hcp Hf (space group P6_3/mmc) by DFT (r2SCAN) (remark: doubtful) => average nearest-neighbor distance ⟨dNN⟩ 3.119 Å, average of the 12 shortest interatomic distances from the Hf site 3.157 Å
hexagonal Zr4C2AsSe (space group P-6m2), keeping the Ti4C2AsSe lattice by DFT (r2SCAN) => average nearest-neighbor distance ⟨dNN⟩ 2.299 Å, average of the 3 shortest interatomic distances from the Zr site 2.210 Å
trigonal Ni4Cu5Sn3 (space group P3m1), keeping the Ni4Cu5Al3 lattice by DFT (r2SCAN) => average nearest-neighbor distance ⟨dNN⟩ 2.450 Å, average of the 8 shortest interatomic distances from the Sn site 2.467 Å
Ag2CoGeSe4 (space group Pmn21), spins up-down-up-down by DFT-PBEsol => average nearest-neighbor distance ⟨dNN⟩ 2.393 Å
cubic Cs3LuF6 (space group Fm-3m), keeping the Cs3ScF6 lattice by hybrid DFT (HSE06) => average nearest-neighbor distance ⟨dNN⟩ 2.447 Å, average of the 6 shortest interatomic distances from the Lu site 2.121 Å
orthorhombic CaCuO2 (space group Cmmm), uniaxial strain ∥ [001]: +1.5%, transverse dimensions constant by DFT (r2SCAN) => average nearest-neighbor distance ⟨dNN⟩ 2.063 Å, min. O–1NN distance 1.932 Å, longest O bond length in the first coordination shell 1.951 Å
tetragonal Mg4Pt3Al (space group P4/mmm), keeping the Mg4Pt3In lattice by DFT (r2SCAN) => average nearest-neighbor distance ⟨dNN⟩ 2.789 Å, average of the 12 shortest interatomic distances from the Al site 2.948 Å
rhombohedral Sc3Ag3VS8 (space group R-3m), keeping the Sc3Ag3VSe8 lattice by DFT-PBEsol => average nearest-neighbor distance ⟨dNN⟩ 2.580 Å, average distance from the S site to its first coordination shell 2.703 Å
orthorhombic CoNiRu6 (space group Cmmm), keeping the CoNiCu6 lattice by DFT-PBEsol => average nearest-neighbor distance ⟨dNN⟩ 2.387 Å, average of the 14 shortest interatomic distances from the Ru site 2.614 Å
monoclinic Co2PdPtMn8 (space group C2/m), keeping the Co2PdPtNi8 lattice by DFT-PBEsol (remark: doubtful) => average nearest-neighbor distance ⟨dNN⟩ 2.494 Å, average of the 12 shortest interatomic distances from the Mn site 2.509 Å
tetragonal InGaAlP3 (space group I4mm), keeping the InGaAlAs3 lattice by DFT (r2SCAN) => average nearest-neighbor distance ⟨dNN⟩ 2.495 Å, average of the 5 shortest interatomic distances from the P site 2.652 Å
trigonal SrPb2Te3 (space group P-3m1), keeping the SrCa2Te3 lattice by DFT (r2SCAN) => average nearest-neighbor distance ⟨dNN⟩ 3.240 Å, average of the 6 shortest interatomic distances from the Pb site 3.233 Å
Ni4Pt4Cu (space group I4/mmm), +3% biaxial strain in the (110) plane, other dimensions held by DFT-PBEsol => average nearest-neighbor distance ⟨dNN⟩ 2.613 Å, min. Cu–1NN distance 2.656 Å, longest Cu bond length in the first coordination shell 2.739 Å
trigonal Co7Ni2Cu (space group P3m1), uniaxial strain ∥ [0001]: -3.6%, transverse dimensions constant by DFT (r2SCAN) => average nearest-neighbor distance ⟨dNN⟩ 2.400 Å, min. Ni–1NN distance 2.414 Å, longest Ni bond length in the first coordination shell 2.473 Å
orthorhombic MnPt7 (space group Cmmm), under biaxial strain of +1.5% in the (001) plane, other dimensions fixed by DFT-PBEsol => average nearest-neighbor distance ⟨dNN⟩ 2.744 Å, min. Pt–1NN distance 2.734 Å, longest Pt bond length in the first coordination shell 2.889 Å
trigonal Ga6N2P3As (space group P3m1), strained +4.5% in shear between [1-100] and [0001] by DFT (r2SCAN) => average nearest-neighbor distance ⟨dNN⟩ 2.172 Å, min. P–1NN distance 2.283 Å, longest P bond length in the first coordination shell 2.352 Å
tetragonal CaPt2As (space group I-42d), keeping the BaPt2As lattice by DFT (r2SCAN) => average nearest-neighbor distance ⟨dNN⟩ 2.666 Å, average of the 12 shortest interatomic distances from the Ca site 3.604 Å
Ba3SrTaNbO9 (space group P3m1), +3% biaxial strain in the (0001) plane, other dimensions held by hybrid DFT (HSE06) => average nearest-neighbor distance ⟨dNN⟩ 2.177 Å, min. Ba–1NN distance 2.807 Å, longest Ba bond length in the first coordination shell 3.063 Å
tetragonal Rh4Ir2In2BC (space group I4/mmm), keeping the Rh4Ni2In2BC lattice by DFT (r2SCAN) => average nearest-neighbor distance ⟨dNN⟩ 2.151 Å, average of the 2 shortest interatomic distances from the Ir site 1.939 Å
trigonal Pb5SnS3Te3 (space group P3m1), uniaxial strain ∥ [0001]: +2.4%, transverse dimensions constant by hybrid DFT (HSE06) => average nearest-neighbor distance ⟨dNN⟩ 3.037 Å, min. Sn–1NN distance 2.884 Å, longest Sn bond length in the first coordination shell 3.264 Å
monoclinic YSbSe3 (space group Cc), keeping the BiSbSe3 lattice by DFT-PBEsol => average nearest-neighbor distance ⟨dNN⟩ 2.703 Å, average of the 6 shortest interatomic distances from the Y site 2.949 Å
rhombohedral Au2AsSe (space group R-3m), keeping the Au2SbSe lattice by DFT (r2SCAN) => average nearest-neighbor distance ⟨dNN⟩ 2.771 Å, average of the 6 shortest interatomic distances from the As site 2.750 Å
Co4NiCu3 (space group R-3m), +1% biaxial strain in the (10-10) plane, other dimensions held by DFT-PBEsol => average nearest-neighbor distance ⟨dNN⟩ 2.482 Å, min. Co–1NN distance 2.482 Å, longest Co bond length in the first coordination shell 2.500 Å
monoclinic Hf3RhCo4Ir4 (space group P2/m), keeping the Ti3RhCo4Ir4 lattice by DFT (r2SCAN) => average nearest-neighbor distance ⟨dNN⟩ 2.600 Å, average of the 12 shortest interatomic distances from the Hf site 2.664 Å
trigonal Mn2Pt3Zn (space group P-3m1), keeping the Mn2Co3Zn lattice by DFT (r2SCAN) => average nearest-neighbor distance ⟨dNN⟩ 2.479 Å, average distance from the Pt site to its first coordination shell 2.616 Å
tetragonal CdNbPt2 (space group P4/mmm), keeping the MgNbPt2 lattice by DFT (r2SCAN) => average nearest-neighbor distance ⟨dNN⟩ 2.772 Å, average of the 12 shortest interatomic distances from the Cd site 2.841 Å
tetragonal Sc2Cu2Ga (space group P4/mbm), uniaxial strain ∥ [110]: +2.4%, transverse dimensions constant by DFT (r2SCAN) => average nearest-neighbor distance ⟨dNN⟩ 2.603 Å, min. Ga–1NN distance 2.741 Å, longest Ga bond length in the first coordination shell 2.780 Å
baddeleyite (ZrO2), strained +1.5% in shear between [010] and [100] by hybrid DFT (HSE06) => average nearest-neighbor distance ⟨dNN⟩ 2.083 Å, min. Zr–1NN distance 2.037 Å, longest Zr bond length in the first coordination shell 2.274 Å
monoclinic MnFe4 (space group C2/m), under biaxial strain of +3.6% in the (001) plane, other dimensions fixed by DFT-PBEsol => average nearest-neighbor distance ⟨dNN⟩ 2.410 Å, min. Fe–1NN distance 2.410 Å, longest Fe bond length in the first coordination shell 2.531 Å
monoclinic WMo2TaO8 (space group P2/m), strained +2.25% in shear between [100] and [001] by DFT (r2SCAN) => average nearest-neighbor distance ⟨dNN⟩ 1.980 Å, min. Ta–1NN distance 2.016 Å, longest Ta bond length in the first coordination shell 2.018 Å
Nb4TeS7 (space group P3m1), +2.25% shear strain between [11-20] and [0001] by r²SCAN+D3(BJ) => average nearest-neighbor distance ⟨dNN⟩ 2.493 Å, min. Nb–1NN distance 2.460 Å, longest Nb bond length in the first coordination shell 2.791 Å
Pb3Au2Zn2P4 (space group P-3m1), +1.2% shear strain between [11-20] and [0001] by DFT (r2SCAN) => average nearest-neighbor distance ⟨dNN⟩ 2.627 Å, min. Pb–1NN distance 3.067 Å, longest Pb bond length in the first coordination shell 3.582 Å